Computed values

At the MS-B86bl level, tetragonal SrCu (I4/mmm, #139) shows a formation energy of 0.03 eV atom⁻¹.